{"formula": "orthorhombic Mn2CoB2", "sg": "Cmmm, #65", "case": "Al(Co), 1 in 6", "xc": "r2SCAN", "unit cell dimension a [angstrom]": 2.935, "b lattice parameter [angstrom]": 10.66, "c [angstrom]": 2.980, "mean distance between the dopant and its 2 nearest neighbours [angstrom]": 2.240, "relative change in volume per atom [%]": 1.589}
{"formula": "rhombohedral tantalum(IV) sulfide", "sg": "R-3m, #166", "case": "In(Ta), 1 in 8", "xc": "r²SCAN+D3(BJ)", "unit cell dimension a [angstrom]": 3.427, "c [angstrom]": 35.70, "mean distance between the dopant and its 6 nearest neighbours [angstrom]": 2.555, "relative change in volume per atom [%]": 2.954}
{"formula": "orthorhombic Ru2PtNiSi4", "sg": "Amm2, #38", "xc": "r2SCAN", "unit cell dimension a [angstrom]": 3.419, "b lattice parameter [angstrom]": 6.018, "c [angstrom]": 10.14, "D_calc [g cm⁻³]": 9.044, "average nearest-neighbor distance [angstrom]": 2.389, "average distance from Ru to its 6 nearest neighbors [angstrom]": 2.473}
{"formula": "tetragonal SrNbIr2Al", "sg": "I-4m2, #119", "case": "Zr(Nb), 1 in 5", "xc": "r2SCAN", "unit cell dimension a [angstrom]": 4.261, "c [angstrom]": 11.16, "mean distance between the dopant and its 4 nearest neighbours [angstrom]": 2.656, "relative change in volume per atom [%]": 0.901}
{"formula": "zircon-type hafnium orthosilicate", "case": "Zn(Si), 1 in 8", "xc": "r2SCAN", "unit cell dimension a [angstrom]": 6.595, "c [angstrom]": 6.038, "mean distance between the dopant and its 4 nearest neighbours [angstrom]": 1.821, "relative change in volume per atom [%]": 1.517}
{"formula": "rhombohedral NaRhSe2", "sg": "R3m, #160", "case": "Cl(Se) (site 1 of 2), 7.14% Cl", "xc": "r2SCAN", "unit cell dimension a [angstrom]": 3.768, "c [angstrom]": 20.07, "mean distance between the dopant and its 3 nearest neighbours [angstrom]": 2.706, "relative change in volume per atom [%]": -0.264}
{"formula": "rhombohedral ScRh3Si7", "sg": "R-3c, #167", "case": "As(Si) (8-fold site), 1 in 28", "xc": "r2SCAN", "unit cell dimension a [angstrom]": 7.546, "c [angstrom]": 19.64, "mean distance between the dopant and its 8 nearest neighbours [angstrom]": 2.634, "relative change in volume per atom [%]": 0.594}
{"formula": "In2PAs", "sg": "P4/mmm", "case": "Ge substituting for As, 1 in 8", "xc": "r2SCAN", "unit cell dimension a [angstrom]": 3.953, "c [angstrom]": 5.603, "mean distance between the dopant and its 6 nearest neighbours [angstrom]": 2.829, "relative change in volume per atom [%]": 0.314}